{"formula": "CoS2Zn", "sg": "No. 115", "xc": "DFT-HSE06", "magnetic moment [Bohr magnetons per atom]": 0.00}
{"formula": "Au5FePtRh", "sg": "No. 25", "xc": "DFT-HSE06", "magnetic moment [Bohr magnetons per atom]": 0.57}